First-principles data

* MgBrAt (space group C2/m), sheet, 1 layer: HSE06+D3 calculated minimum direct band gap 3.942 eV, hole effective mass (harmonic mean over directions) 0.413 m0
* SrAg2Te2 (space group C2/c), (001) surface, 13.5 Å film: DFT (LDA) (remark: doubtful: it includes the strain energy of another functional's geometry) surface energy per unit area 0.28 J m⁻²
* Si4CSnGe2 (space group Cm): DFT-r2SCAN (remark: doubtful: the cell and its end members may not have kept one structure) ΔH_mix relative to Si4CGe3 (Cm) and Si4CSn3 (Cm) 68.21 meV atom⁻¹
* alpha-lead dioxide, magnesium substitutional on lead, with 12.5% magnesium: PBEsol+SOC total spin magnetic moment of the cell 2.031 μB, largest single-site spin moment (m_max) 0.395 μB, maximum absolute site-resolved orbital moment m_orb 0.003 μB
* cubic calcium fluoride, erbium substitutional on calcium, sublattice concentration 1/8: DFT-PBEsol substitution energy E_sub 0.93 eV
* HfTiGe (space group I4/mmm), neutral Ge-on-Hf antisite, 30-atom cell: DFT-PBEsol DOS near E_F (about ±0.4 eV) 0.790 states/eV per atom
* FeCo2Ni (space group P4mm), (1 1 0) face, thickness t = 3.5 Å: DFT-r2SCAN electron work function 4.53 eV
* SrP4 (space group P2_1/c), neutral phosphorus self-interstitial, 30-atom supercell: r2SCAN+D3(BJ)-ATM total spin magnetic moment of the cell 1 μB, largest single-site spin moment (m_max) 0.145 μB
* Y2IrNi (space group Fm-3m): DFT-PBEsol DOS near E_F (about ±0.2 eV) 0.552 states/eV per atom, ⟨v_F⟩ 5.914 10⁵ m/s
* TaMoFe4 (space group P-3m1): DFT-r2SCAN (remark: doubtful: it includes the strain energy of another functional's geometry) formation energy 0.12 eV per atom
* Cu2BiF8 (space group C2/m): rev-vdW-DF2 density 5.416 g/cm3, average nearest-neighbor distance 1.932 angstrom, cell length a 9.598 angstrom, length of lattice vector b 7.147 angstrom, length of lattice vector c 4.370 angstrom, lattice angle β of the conventional cell 93.16 deg
* NbW3 (space group P4_2/mmc), tin substitutional on niobium, sublattice concentration 1/8: r2SCAN+rVV10 substitution energy E_sub 1.25 eV
* RbC2N2I3 (space group Pmmn), neutral nitrogen vacancy defect, 32-atom supercell, referenced to the pure elements: DFT-r2SCAN formation energy E_f 3.88 eV
* Sc2InAlN4 (space group P4/mmm), (1 1 0) face, thickness t = 6.7 Å: DFT-HSE06 ionization energy 4.43 eV
* ZrTiAs2Te2 (space group Imm2): PET-OMAD-S (machine-learned potential) volume 21.1 Å^3/atom
* BaSb2B2O7 (space group R32): MACE-MPA-0+D3(BJ) (machine-learned potential) bulk modulus K 79 GPa